Calculated properties

TiMoS4 [P-6m2] by LDA -> density of states within about 0.4 eV of the Fermi level 0.238 states/eV per atom
VNb₂HfC₄ [R3m, rhombohedral], neutral C-site vacancy (v_C) (next to 3 Hf and 3 Nb), 32-atom simulation cell by PBE -> density of states within about 0.4 eV of the Fermi level 0.414 states/eV per atom
W₂NbTaS₈ [Imm2, orthorhombic] by LDA -> density of states within about 0.4 eV of the Fermi level 0.346 states/eV per atom
Co₃Ge₂SeS [R3m, rhombohedral] by PBE -> density of states within about 0.4 eV of the Fermi level 0.611 states/eV per atom
BC8 germanium, As at a substitutional site (As_Ge), sublattice concentration 1/32 by optB86b-vdW -> density of states within about 0.4 eV of the Fermi level 0.274 states/eV per atom
MnFe2Ni5 [C222], neutral Fe vacancy, 32-atom cell by PBEsol -> density of states within about 0.4 eV of the Fermi level 1.107 states/eV per atom, spin polarisation near the Fermi level -27.56 %, net spin moment of the cell 43.57 μB, largest spin moment on one atom 3.024 μB
ZnBi [Pbca], Pb substituting for Bi, 12.5% Pb by PBE -> density of states within about 0.4 eV of the Fermi level 0.273 states/eV per atom
hP12-tungsten diboride [P6₃/mmc, hexagonal], N incorporated on the B sublattice (N_B) (site 3 of 3), 12.5% N-doped by r2SCAN -> density of states within about 0.4 eV of the Fermi level 0.298 states/eV per atom